First-principles data

At the HSE06 level, a N–N defect pair (N_i–N_i) in m-HfO2 (charge +1, spin 1/2, about C1 symmetry, nucleus: Hf with 7 O at 2.05 to 2.36 Å and 1 N at 2.31 Å, 3.35 Å from the atom with the most spin) (remark: this charge is never the stable one; the isotropic part lacks core polarization) shows a principal ¹⁷⁷Hf hyperfine value (smallest in size) of 10.6 MHz, a principal ¹⁷⁷Hf hyperfine value (middle in size) of 10.7 MHz and a principal ¹⁷⁷Hf hyperfine value (largest in size) of 14.4 MHz.